Computed values

LDA gives a parallel bilayer of BN midway between Ab Bc and Ab Ca stacking (at -2% biaxial strain, sites lettered from the bottom, anions in capitals) (remark: not checked against measurements) an energy relative to Ab Bc stacking of 4.22 meV per unit cell and a distance from the top atomic plane of the lower layer to the bottom atomic plane of the upper layer of 3.270 Å.